VReTe4, isolated sheet by GGA-PBE => direction-averaged hole mass m_h (harmonic mean) 1.153 m_e